{"compound": "Ga₃Zn₂Ag₇Ti₄", "space_group": "P4/mmm, no. 123", "method": "r2SCAN+rVV10", "heat of formation [eV/atom]": -0.2}